Al3AgMn2 (101) (P4/mmm), 10.7 Å film by GGA-PBEsol -> theoretical band gap 0.00 eV
clinopyroxene MgGeO3, Si_Ge, 1 in 8 by GGA-PBEsol (remark: doubtful: the cell isn't fully relaxed) -> substitution energy E_sub -3.28 eV
MgO (P63mc), (11-20) surface, 8.1 Å film by TM (remark: doubtful: it includes the strain energy of another functional's geometry) -> surface formation energy 1.58 J m-2 [lab value: MgO (Fm-3m): mean surface energy = 1 J/m² (298 K, in vacuum or inert gas)]
Cu2RhTa (I-4m2), V_Ta^{×}, 36-atom cell, from the pure elements by vdW-DF3-opt2 (remark: doubtful: it includes the strain energy of another functional's geometry) -> defect formation energy 1.51 eV
Nb2BaO6 (Pbam) by GGA-PBEsol -> GH 59.96 GPa, E_VRH 155.3 GPa, Hill-averaged Poisson ratio 0.295
Cu2NiCo (P3m1) by r2SCAN meta-GGA -> near-Fermi-level density of states (DOS, window half-width ≈ 0.4 eV) 0.689 states/eV per atom, spin polarization ratio near the Fermi energy -59.53 %, largest single-site spin moment (m_max) 1.975 Bohr magnetons
InPt2Ca (P63/mmc), Cd_Ca, 1 in 8 by r2SCAN+D3(BJ)-ATM -> near-Fermi-level density of states (DOS, window half-width ≈ 0.4 eV) 0.373 states/eV per atom
AgP2VS6, neutral P-on-S antisite (site 2 of 3) in a sheet, 20-atom cell by GGA-PBEsol (remark: not the ground state; doubtful: a label or description may not fit the structure that was computed) -> average nearest-neighbor outward relaxation at the defect site 0.101 angstrom
Nb3Ti2Ge3 (P63/mcm) by HSE06 hybrid DFT -> near-Fermi-level density of states (DOS, window half-width ≈ 0.4 eV) 0.667 states/eV per atom
cubic BaSi2, Ga_Si, 1 in 16 by r2SCAN meta-GGA -> cell length a 6.755 angstrom, average of the 3 shortest interatomic distances from the doping site 2.517 angstrom, volume change per atom 0.642 %
Ta3Ti3Ge4 (Amm2) by GGA-PBEsol -> ΔHf -0.61 eV per atom
AuPd2Cr (P4/mmm), Au_Pd^{×}, 32-atom cell, from the pure elements by GGA-PBEsol -> defect formation energy 0.18 eV
Sc3P (Pnma), (010) surface, 4.1 Å film by DFT-LDA -> near-Fermi-level density of states (DOS, window half-width ≈ 0.2 eV) 1.623 states/eV per atom
Sn3Si5CGe7 (Cm) by DFT-LDA -> near-Fermi-level density of states (DOS, window half-width ≈ 0.4 eV) 0.096 states/eV per atom
AlCd2AgS4 (I-42m) by vdW-DF2 (remark: doubtful: it includes the strain energy of another functional's geometry) -> ΔHf -0.86 eV per atom
TiAu4Zn3 (P4/mmm), neutral Au-on-Ti antisite, 32-atom cell by N12 -> near-Fermi-level density of states (DOS, window half-width ≈ 0.4 eV) 0.493 states/eV per atom
TaInBaO5, (110)-oriented film, about 11 Å thick (on the ordered crystal's own axes) by HISS -> CBM depth below vacuum 2.04 eV
Cs2Pt2NiSe4 (Fmmm), (110) surface, 8.5 Å film by r2SCAN meta-GGA -> surface formation energy 0.82 J m-2
Ta2AlO6 (P42/mnm), (001) surface, 4.5 Å film by r2SCAN meta-GGA -> surface formation energy 2.87 J m-2
L12 Ir3Ti, Mo_Ti, 1 in 8 by GGA-PBEsol -> substitution energy E_sub 1.22 eV
Zr2Hf2S5Te3, P_S (site 3 of 5) in a sheet, 1 in 15 by HSE06 hybrid DFT -> near-Fermi-level density of states (DOS, window half-width ≈ 0.4 eV) 0.072 states/eV per atom
CdZnSi2As4 (C2) by HSE06 hybrid DFT -> mean atomic volume 22.8 Å³/atom
CaTiSb2 (R-3m) by r2SCAN meta-GGA -> cell length a 4.095 angstrom, lattice parameter c 21.75 angstrom
Ta2Te3, S substituting for Te (site 1 of 3) in a sheet, 1 in 18 by TM -> substitution energy E_sub -0.97 eV